First-principles data

| formula | space group | system | theory | remark | result |
|---|---|---|---|---|---|
| A15 Mo3Sn | - | point defect Lu_Mo, sublattice concentration 1/24 | HSE12 | - | DOS near EF (about ±0.4 eV) 0.406 states/eV per atom |
| Y3Cu8Ga | Cm, #8 | point defect Sc_Y (next to 12 Cu, 1 Ga and 3 Y), sublattice concentration 1/9 | r2SCAN+SOC | - | DOS near EF (about ±0.4 eV) 0.517 states/eV per atom |
| MnPt2Al | P4/mmm, #123 | (110) facet, 16.1 Å thick | r2SCAN | not the ground state | DOS near EF (about ±0.2 eV) 0.322 states/eV per atom; spin polarization around the Fermi energy -7.30 %; maximum local spin moment 4.488 μB |
| wurtz-kesterite Ag2ZnSiS4 | - | point defect In_Zn, sublattice concentration 1/4 | rev-vdW-DF2 | - | total spin magnetic moment of the cell 0.912 μB; maximum local spin moment 0.218 μB |
| Zn2Ge3O8 | C2/m | (100) surface, 14.4 Å film | HISS | - | conduction band minimum below the vacuum level 2.54 eV |
| LiTl2GaF6 | P-3m1 | (11-20) surface, 8.8 Å film | PBEsol | - | conduction band minimum below the vacuum level 2.48 eV |
| Pd15SeTe16 | P-3m1, #164 | - | r2SCAN-L | - | DOS near EF (about ±0.4 eV) 0.558 states/eV per atom |
| Zr2N2Se | P63/mmc | (10-11) surface, 6.1 Å film | HSE06 | - | γ_surf 1.50 J/m2 |